Formula, Symmetry, Theory, Result
Au₂Y, #63, DFT (r2SCAN), unscreened Drude plasma energy 4.66 eV; lowest unscreened intraband plasma energy over electric-field directions 3.69 eV; lowest-energy plasmon 11.69 eV; LSPR quality factor −ε′/ε″ (λ = 633 nm) 1.1; solar absorptance of an opaque sample 34 %; visible light transmittance of a 10 nm film 42 %
PuHSe, #187, DFT (r2SCAN), formation energy per atom -1.45 eV per atom